First-principles data

[HSE06] regular Si-Si bond with an added Cl atom near the Si4O5N2/Si(001) interface, 1.0 Å deep in Si, measured from interface 1 (remark: one site in one model; the passivant doesn't stay bonded at the defect; this method missed its lab check): E_t − E_v (+1/-1), Si = 0.61 eV
[HISS] P on Si's site near the interface of SiO2 on Si(001) (model 3), 0.3 Å into the Si from interface 1 (remark: one site in one model; one charge is only metastable; the same calculation in HSE06 missed its lab check): E_t − E_v (0/-1), Si = 1.52 eV
[TASK] vacant O site near the interface of the Hf0.5Zr0.5O2/SiO2 stack on the (001) face of Si, 0.1 Å into the amorphous SiO2 from interface 2, the first interface of SiO2 with Hf0.5Zr0.5O2, at a site bonded to 1 Hf + 1 Si + 1 Zr (remark: one site in one model; not converged with the cell's size; the same calculation in HSE06 missed its lab check): E_t − E_v (+2/+1), Si = 0.87 eV
[HSE06] N vacancy with added H and F near the interface of Si3N4 on Si(001), 0.1 Å deep in Si, measured from interface 1 (remark: one site in one model; one charge is only metastable; this method missed its lab check): E_t − E_v (0/-1), Si = 1.27 eV
[HSE06] an O vacancy near the interface of HfO2/SiO2 on Si(001) (model 2), 4.6 Å into the amorphous HfO2 from interface 3, the second interface of SiO2 with HfO2, at a site bonded to 3 Hf (remark: one site in one model; one charge is only metastable; the glass itself may hold the carrier; not converged with the cell's size; this method missed its lab check): E_t − E_v (+1/0), Si = 1.33 eV, depth of the (+1/0) transition level below the Si conduction band edge = -0.20 eV, (+1/0) charge transition level above the VBM of amorphous HfO2 = 4.41 eV, separation between the amorphous HfO2 conduction-band edge and the +1/0 trap level, E_C − E_t = 1.15 eV, (+1/0) charge transition level above the VBM of amorphous SiO2 = 4.91 eV, separation between the amorphous SiO2 conduction-band edge and the +1/0 trap level, E_C − E_t = 2.56 eV
[r2SCAN] interstitial O in the Si2N2O/Si(001) interface region, interface 2, 0.6 Å deep in Si, 2 bonded Si neighbours when charged 0, 2 when charged -2 (remark: one site in one model; one charge is only metastable; its rebonding leaves an atom further out short of a bond; the defect moves or rebonds away from this site; the same calculation in HSE06 missed its lab check): E_t − E_v (0/-2), Si = 1.70 eV, E_t − E_v (-1/-2), Si = -0.37 eV
[HISS] vacant Si site near the boundary between HfO2 and a Si(001) substrate, Si side of interface 1 (upper Si(001) face adjoining HfO2), depth 1.7 Å, site with 4 Si neighbors (remark: one site in one model; the defect moves or rebonds away from this site; includes a wider rearrangement of the stack; not converged with the cell's size; the same calculation in HSE06 missed its lab check): E_t − E_v (+1/0), Si = 0.33 eV